Calculated properties

With HSE06, we obtain for the (100) surface of MnPt7Ge2 [I4/mmm] (7.9 Å film) a density of states within about 0.2 eV of the Fermi level of 0.410 states/eV per atom, a spin polarisation near the Fermi level of -5.41 % and a largest spin moment on one atom of 4.480 μB. With r2SCAN, we obtain for a (101)-oriented AgBa$_{4}$In surface [P4/mmm] (15.9 Å film) a density of states within about 0.2 eV of the Fermi level of 1.070 states/eV per atom. With GAM, we obtain for a (001)-oriented Ru$_{6}$Ti$_{5}$W surface [Immm] (19.4 Å film) a density of states within about 0.2 eV of the Fermi level of 0.608 states/eV per atom. With HISS+SOC, we obtain for AuNiSb [F$\bar{4}$3m] a density of states within about 0.2 eV of the Fermi level of 0.366 states/eV per atom and a mean Fermi velocity of 11.07 10⁵ m/s. With WC, we obtain for a (001)-oriented Si$_{10}$Ta$_{2}$W$_{3}$ surface [C2/m] (10.2 Å film) a density of states within about 0.2 eV of the Fermi level of 0.394 states/eV per atom. Calculations on the (11-20) surface of HfZr2NbN4 [R3m] (7.9 Å film) with TM yield a density of states within about 0.2 eV of the Fermi level of 0.438 states/eV per atom. Calculations on a (11$\bar{2}$0)-oriented AgCu$_{3}$ surface [R$\bar{3}$m] (6.6 Å film) with r2SCAN (remark: doubtful) yield a density of states within about 0.2 eV of the Fermi level of 0.251 states/eV per atom. Calculations on a (110) film of TiTa2Ru4Al (about 9 Å thick, with Ir for the outermost Al) with PBEsol yield a density of states within about 0.2 eV of the Fermi level of 0.729 states/eV per atom. Calculations on Ru$_{4}$ScZr$_{5}$ [P4/mmm] with r2SCAN yield a density of states within about 0.2 eV of the Fermi level of 0.775 states/eV per atom. With r2SCAN, we obtain for a (100)-oriented ordered Zr$_{0.75}$Ti$_{0.25}$N surface [I4/mmm] (9.0 Å film) a density of states within about 0.2 eV of the Fermi level of 0.428 states/eV per atom. Calculations on a (100)-oriented In$_{5}$Ni$_{2}$Zr surface [I4/mmm] (4.3 Å film) with r2SCAN yield a density of states within about 0.2 eV of the Fermi level of 0.819 states/eV per atom. Calculations on AlZr$_{4}$ [I4/m] with LDA yield a density of states within about 0.2 eV of the Fermi level of 1.278 states/eV per atom. Calculations on a (10$\bar{1}$0)-oriented AuCu$_{2}$Y$_{4}$Zn surface [R$\bar{3}$m] (4.3 Å film) with HSE06 yield a density of states within about 0.2 eV of the Fermi level of 0.969 states/eV per atom. Calculations on ScZn$_{2}$Zr [Fm$\bar{3}$m] with PBEsol yield a density of states within about 0.2 eV of the Fermi level of 0.916 states/eV per atom, a mean Fermi velocity of 2.541 10⁵ m/s, a shear modulus (Hill average) of 45.90 GPa, a Young's modulus (Hill average) of 119.4 GPa, an elastic constant C11 of 128.2 GPa and an elastic constant C12 of 85.43 GPa. Calculations on a (11-20) film of CIrV$_{2}$ (about 7 Å thick (on the ordered crystal's own axes)) with r2SCAN yield a density of states within about 0.2 eV of the Fermi level of 0.818 states/eV per atom. Calculations on a (110)-oriented Mg$_{5}$Zn surface [P4/mmm] (4.5 Å film) with r2SCAN yield a density of states within about 0.2 eV of the Fermi level of 0.566 states/eV per atom.